When K2Cu2Br7 in C2/m, No. 12 is calculated with r2SCAN+rVV10, the shortest Cu–Br distance is 2.41 Å and the shortest K–Br distance is 3.38 Å.
We ran r2SCAN on Ni6IrZn2 in C2/m, No. 12 and found that its shortest Ni–Zn distance is 2.42 Å, its shortest Ni–Ni distance is 2.49 Å and its shortest Ni–Ir distance is 2.51 Å.
When CsHg2MnBr8 in P-1, No. 2 is calculated with r2SCAN+U+rVV10, the shortest Mn–Br distance is 2.42 Å, the shortest Hg–Br distance is 2.57 Å and the shortest Cs–Br distance is 3.74 Å.
When Cs2CuF6 in I4/mmm, No. 139 is calculated with r2SCAN, the shortest Cu–F distance is 1.76 Å and the shortest Cs–F distance is 3.16 Å.
We ran r2SCAN+U on NH5FeP3O10 in C2/c, No. 15 and found that its shortest N–H distance is 1.02 Å, its shortest H–O distance is 1.19 Å, its shortest P–O distance is 1.50 Å and its shortest Fe–O distance is 1.99 Å.
When Ni6Ge5 in C2/m, No. 12 is calculated with r2SCAN, the shortest Ni–Ge distance is 2.34 Å.
We ran r2SCAN on La4FeSi in P-1, No. 2 and found that its shortest Fe–Fe distance is 2.29 Å, its shortest La–Fe distance is 2.75 Å and its shortest La–Si distance is 3.12 Å.
We ran r2SCAN on Sc3RuRh2Ga3 in P-62m, No. 189 and found that its shortest Ru–Ga distance is 2.58 Å, its shortest Rh–Ga distance is 2.66 Å and its shortest Sc–Rh distance is 2.77 Å.
When YRh2GaSi in P4/nmm, No. 129 is calculated with r2SCAN, the shortest Rh–Si distance is 2.34 Å, the shortest Rh–Ga distance is 2.52 Å and the shortest Y–Rh distance is 3.08 Å.
We ran r2SCAN+U on La5NiFe4O15 in C2/m and found that its shortest Fe–O distance is 1.95 Å, its shortest Ni–O distance is 1.97 Å and its shortest La–O distance is 2.38 Å.
When BiOF in Pnma, No. 62 is calculated with r2SCAN+rVV10, the shortest Bi–O distance is 2.23 Å and the shortest Bi–F distance is 2.37 Å.
We ran r2SCAN on La3ZnSi2 in Pnma, No. 62 and found that its shortest Zn–Si distance is 2.53 Å, its shortest La–Zn distance is 3.08 Å and its shortest La–Si distance is 3.14 Å.
We ran r2SCAN on La8RhPd2 in C2/m and found that its shortest La–Rh distance is 2.78 Å and its shortest La–Pd distance is 3.03 Å.
When MoFe4Cu in F-43m is calculated with r2SCAN, the shortest Fe–Fe distance is 2.34 Å, the shortest Fe–Cu distance is 2.75 Å and the shortest Mo–Fe distance is 2.76 Å.
We ran r2SCAN on EuAg2 in Imma and found that its shortest Ag–Ag distance is 2.78 Å and its shortest Eu–Ag distance is 3.28 Å.
When LaAu2Al in Pnma, No. 62 is calculated with r2SCAN, the shortest Au–Al distance is 2.65 Å and the shortest La–Au distance is 3.12 Å.
We ran r2SCAN on U2Rh3Si5 in Ibam, No. 72 and found that its shortest Rh–Si distance is 2.36 Å and its shortest U–Si distance is 2.97 Å.
When CoTcF6 in R-3, No. 148 is calculated with r2SCAN+U, the shortest Tc–F distance is 1.94 Å and the shortest Co–F distance is 2.03 Å.
We ran r2SCAN+rVV10 on TbDyNBrCl2 in C2/m and found that its shortest Dy–N distance is 2.22 Å, its shortest Tb–N distance is 2.30 Å, its shortest Dy–Cl distance is 2.74 Å, its shortest Tb–Cl distance is 2.76 Å and its shortest Dy–Br distance is 2.88 Å.
When HfCu6Al in Pmm2 is calculated with r2SCAN, the shortest Cu–Cu distance is 2.45 Å, the shortest Cu–Al distance is 2.56 Å and the shortest Hf–Cu distance is 2.62 Å.
When C11H9NO2Se in P-1, No. 2 is calculated with r2SCAN+rVV10, the shortest C–H distance is 1.08 Å, the shortest C–N distance is 1.32 Å, the shortest C–C distance is 1.38 Å and the shortest O–Se distance is 1.62 Å.
When YFe4Zn8 in I4/mmm, No. 139 is calculated with r2SCAN, the shortest Fe–Fe distance is 2.50 Å, the shortest Fe–Zn distance is 2.52 Å and the shortest Y–Zn distance is 2.99 Å.
When BaW16O42(P2O7)2 in C2/m, No. 12 is calculated with r2SCAN+U, the shortest P–O distance is 1.49 Å, the shortest W–O distance is 1.77 Å and the shortest Ba–O distance is 2.74 Å.
We ran r2SCAN on FeCoIr2Be2Si2 in P-4m2, No. 115 and found that its shortest Fe–Be distance is 2.39 Å, its shortest Fe–Si distance is 2.39 Å, its shortest Ir–Be distance is 2.39 Å, its shortest Ir–Si distance is 2.39 Å and its shortest Co–Si distance is 2.42 Å.
When La4CoBi2 in I4/mmm, No. 139 is calculated with r2SCAN+rVV10, the shortest La–Co distance is 2.49 Å and the shortest La–Bi distance is 3.36 Å.
We ran r2SCAN on Sr2RhPdAl4 in Amm2 and found that its shortest Rh–Al distance is 2.53 Å, its shortest Pd–Al distance is 2.57 Å, its shortest Sr–Rh distance is 3.02 Å and its shortest Sr–Pd distance is 3.05 Å.
We ran r2SCAN on YMoFe11 in Imm2, No. 44 and found that its shortest Mo–Fe distance is 2.37 Å, its shortest Fe–Fe distance is 2.39 Å and its shortest Y–Fe distance is 3.00 Å.
When ZrTi2Rh4As4 in Pm is calculated with r2SCAN, the shortest Rh–As distance is 2.39 Å, the shortest Ti–As distance is 2.54 Å and the shortest Zr–As distance is 2.77 Å.
We ran r2SCAN+rVV10 on TlAtBr4 in C2/c, No. 15 and found that its shortest At–Br distance is 2.77 Å and its shortest Tl–Br distance is 2.77 Å.
When LiSc2Cl6 in R3, No. 146 is calculated with r2SCAN, the shortest Sc–Cl distance is 2.52 Å and the shortest Li–Cl distance is 2.57 Å.
We ran r2SCAN+rVV10 on C12H8O3 in P-1 and found that its shortest C–H distance is 1.08 Å, its shortest C–O distance is 1.22 Å and its shortest C–C distance is 1.36 Å.
When K3Ac3NpO8 in R-3m, No. 166 is calculated with r2SCAN, the shortest Np–O distance is 2.27 Å, the shortest Ac–O distance is 2.51 Å and the shortest K–O distance is 2.89 Å.